First-principles data

r2SCAN gives IrMnV₂ [No. 216] a N_3d(EF) of V in states/(eV·V atom) of 0.076, a N_3d(EF) of Mn in states/(eV·Mn atom) of 0.051 and a N_5d(EF) of Ir in states/(eV·Ir atom) of 0.022.
r2SCAN gives NbTaTiHf [No. 99] a N_5d(EF) of Hf in states/(eV·Hf atom) of 0.92, a N_3d(EF) of Ti in states/(eV·Ti atom) of 1.02, a N_5d(EF) of Ta in states/(eV·Ta atom) of 1.02 and a N_4d(EF) of Nb in states/(eV·Nb atom) of 0.83.
r2SCAN+rVV10 predicts that Bi₅La₈Se [No. 82] has a N_5d(EF) of La in states/(eV·La atom) of 1.36, a N_4f(EF) of La in states/(eV·La atom) of 0.12, a N_6s(EF) of Bi in states/(eV·Bi atom) of 0.008, a N_6p(EF) of Bi in states/(eV·Bi atom) of 0.14 and a N_4p(EF) of Se in states/(eV·Se atom) of 0.076.
r2SCAN gives AuPtMg [No. 63] a N_5d(EF) of Pt in states/(eV·Pt atom) of 0.30 and a N_5d(EF) of Au in states/(eV·Au atom) of 0.078.
r2SCAN predicts that La3Hf [I4/mmm] has a N_5d(EF) of Hf in states/(eV·Hf atom) of 1.53, a N_5d(EF) of La in states/(eV·La atom) of 0.82 and a N_4f(EF) of La in states/(eV·La atom) of 0.13.
r2SCAN predicts that RhAgLiCl₆ [No. 163] has a N_4d(EF) of Ag in states/(eV·Ag atom) of 0.55, a N_4d(EF) of Rh in states/(eV·Rh atom) of 1.37 and a N_3p(EF) of Cl in states/(eV·Cl atom) of 0.35.
r2SCAN predicts that Be₅Rh₆As [No. 65] has a N_4d(EF) of Rh in states/(eV·Rh atom) of 0.30, a N_4s(EF) of As in states/(eV·As atom) of 0.021 and a N_4p(EF) of As in states/(eV·As atom) of 0.10.
r2SCAN predicts that SnNi₆La₁₂ [No. 204] has a N_5d(EF) of La in states/(eV·La atom) of 1.14, a N_4f(EF) of La in states/(eV·La atom) of 0.12, a N_3d(EF) of Ni in states/(eV·Ni atom) of 0.28, a N_5s(EF) of Sn in states/(eV·Sn atom) of 0.045 and a N_5p(EF) of Sn in states/(eV·Sn atom) of 0.42.
r2SCAN gives Ag₂Pd₅Mo [No. 139] a N_4d(EF) of Mo in states/(eV·Mo atom) of 1.88, a N_4d(EF) of Pd in states/(eV·Pd atom) of 0.33 and a N_4d(EF) of Ag in states/(eV·Ag atom) of 0.074.
r2SCAN gives Pt₃Ti₂Mg₂ [No. 160] a N_3d(EF) of Ti in states/(eV·Ti atom) of 0.051 and a N_5d(EF) of Pt in states/(eV·Pt atom) of 0.014.
r2SCAN gives W2CoPt [I4/mmm] a N_5d(EF) of W in states/(eV·W atom) of 0.63, a N_3d(EF) of Co in states/(eV·Co atom) of 0.48 and a N_5d(EF) of Pt in states/(eV·Pt atom) of 0.32.
r2SCAN gives WV₆Ge [No. 38] a N_3d(EF) of V in states/(eV·V atom) of 1.01, a N_5d(EF) of W in states/(eV·W atom) of 0.47, a N_4s(EF) of Ge in states/(eV·Ge atom) of 0.031 and a N_4p(EF) of Ge in states/(eV·Ge atom) of 0.18.
r2SCAN predicts that RhCoV₂ [No. 123] has a N_3d(EF) of V in states/(eV·V atom) of 1.42, a N_3d(EF) of Co in states/(eV·Co atom) of 0.48 and a N_4d(EF) of Rh in states/(eV·Rh atom) of 0.38.
r2SCAN gives LaSiF [No. 63] a N_5d(EF) of La in states/(eV·La atom) of 0.35, a N_4f(EF) of La in states/(eV·La atom) of 0.066, a N_3p(EF) of Si in states/(eV·Si atom) of 0.092 and a N_2p(EF) of F in states/(eV·F atom) of 0.013.
r2SCAN predicts that PuRuB4 [Cmmm] has a N_6d(EF) of Pu in states/(eV·Pu atom) of 0.11, a N_5f(EF) of Pu in states/(eV·Pu atom) of 1.39, a N_4d(EF) of Ru in states/(eV·Ru atom) of 0.29 and a N_2p(EF) of B in states/(eV·B atom) of 0.058.
r2SCAN+rVV10 predicts that La₂MgCBi [No. 123] has a N_5d(EF) of La in states/(eV·La atom) of 0.56, a N_4f(EF) of La in states/(eV·La atom) of 0.096, a N_2p(EF) of C in states/(eV·C atom) of 0.18, a N_6s(EF) of Bi in states/(eV·Bi atom) of 0.013 and a N_6p(EF) of Bi in states/(eV·Bi atom) of 0.071.